Calculations on Ru2Co3Si10 (R-3m) (at 2.5 GPa) with vdW-DF-C09 yield a density of states within about 0.4 eV of the Fermi level of 0.385 states/eV per atom.